At the MACE-MPA-0 (machine-learned potential) level, CaGaAlTe4 (I222) shows a bulk elastic modulus of 26 GPa.
At the DFT-PBEsol level, ordered Ca$_{0.5}$Sr$_{0.5}$SnO$_3$ (P4/mmm) shows an a-axis length of 4.039 Å, a c lattice constant of 8.076 Å, a ρ of 5.811 g/cm³, a ⟨d$_{NN}$⟩ of 2.182 Å and a d$_{min}$(Sn–any atom) of 2.005 Å.
According to DFT (LDA), W2Nb2SSe7 (P3m1) (remark: doubtful: it includes the strain energy of another functional's geometry) has a ΔE$_f$ of -0.8 eV atom⁻¹.
According to DFT-r2SCAN, Cs$_4$SnPb$_3$Br$_{12}$ (Im$\bar{3}$m) has a hole effective mass m$_h$* harmonically averaged over directions of 0.148 m₀.